DFT results

At the transition-state theory on ωB97M-V//r2SCAN+rVV10 level, the reaction CH3O3S* + H2 → MeSO3H + H* at a full inhibitor layer of methanesulfonic acid (bound by MeSO3H + OH* → CH3SO3* + H2O; 3.6 per nm²) on amorphous Al2O3 with 7.2 OH per nm² (1.11 nm² cell, gas at 10 Pa) (remark: r2SCAN+rVV10 missed its lab check on layers' densities and losses; a lower path may exist; one patch of a glass that a learned potential made; the reference surface relaxed to a lower form; the slab has a lower form) shows a Arrhenius activation energy of the reaction from the adsorbed state (250 °C) of 2.18 eV, a log10 of the rate constant of the reaction from the adsorbed state in s⁻¹ (250 °C) of -10.5, a log10 of the reverse rate constant in s⁻¹ (250 °C) of 7.5 and a log10 of the reaction probability per collision (250 °C) of -24.4.

According to PBEsol + transition-state theory with r2SCAN vibrations, the Nb adatom on the C40 NbSi₂(101̄1) slab terminated by a layer of Si atoms (top atoms shifted to the lowest form found in the cut's own cell) (remark: the same calculation in r2SCAN missed its lab check on pure metals' adatoms; its lowest form is Nb on Si's site plus Si adatom; a lower path may exist; this form of the face wouldn't be stable in equilibrium) has a log10 of the defect's own diffusion coefficient in cm²/s at 300 °C (across [010]) of -18.2, a log10 of the surface mass-transport diffusivity δD in cm³/s at 100 °C (across [010], stoichiometric crystal) of -49.4, a log10 of the surface mass-transport diffusivity δD in cm³/s at 300 °C (across [010], stoichiometric crystal) of -35.5 and a log10 of the surface mass-transport diffusivity δD in cm³/s at 400 °C (across [010], stoichiometric crystal) of -31.7.

According to LAK on r2SCAN geometries, an In atom (bonded to 4 O; to 5 O without the defect; 3.24 Å from the defect) at interstitial H (charge -1; as a hydroxyl; nearest metals Zn at 2.7 Å, In at 2.7 Å, Ga at 3.0 Å, Ga at 3.1 Å and In at 3.2 Å) in amorphous InGaZnO4 of low density (5.24 g/cm³) (remark: such values missed their lab check, which had only other elements; a learned potential made the glass; metals trap two of the electrons, and in HSE06 such forms are almost never as stable as charge +1; includes a lasting rearrangement of the glass) has a quadrupole coupling C_Q of ¹¹⁵In of -167 MHz.

At the ωB97M-V without VV10//ωB97X-D3(BJ) level, gaseous OsO2Cl2 (name: dichlorodioxoosmium) (remark: not checked against measurements) shows a mean static electronic polarizability of 10.6 Å³.

At the r²SCAN level, a Ga atom (bonded to 4 O at 1.81 to 1.90 Å) in amorphous In-Ga-Zn oxide (In:Ga:Zn = 2:2:1) (defect-free, quenched sample 5) (remark: such values missed their lab check; a learned potential made the glass; the sign means little, as η is near 1) shows a quadrupole coupling C_Q of ⁷¹Ga of 21.8 MHz and a field-gradient asymmetry η of 0.90.

According to HSE06-D3//r2SCAN+rVV10, trimethyl(pyrrolidino)silane adsorbed on α-cristobalite SiO2(101) with 2.4 OSiMe3 and 2.4 OH per nm² (coverage 0.61 per nm², intact) (remark: not checked against measurements; distant slab atoms move, so it may depend on the cell's size; one of several forms of this termination) has an adsorption energy (negative if bound) of -0.69 eV.

According to ωB97M-V//r2SCAN+rVV10 with a CCSD(T) cluster correction, the reaction SiH2* → Si* + H2(g) (elimination from an adsorbed fragment; the group's H leaves with one of its own H atoms) bridging the two atoms of one dimer (Ge and Ge) on otherwise H-covered Si(001)-2×1, with its top layer of Ge (2.36 nm² cell) (remark: not checked against measurements; a higher saddle may lie on the way) has an activation barrier of 1.92 eV and a reverse barrier (from the adsorbed products) of 0.37 eV.

According to r²SCAN, w-AlN:Sc with Sc at 50% of cation sites ((0001) film at +2% biaxial strain, one quasi-random Al24Sc24N48 cell, uniform polarization reversal through the layered hexagonal structure) (remark: the same calculation in r2SCAN+rVV10 missed its lab check; real films switch at far lower fields) has an intrinsic coercive field from the path's steepest slope (forward) of 5.1 MV/cm and an intrinsic coercive field from the path's steepest slope (backward) of 4.8 MV/cm.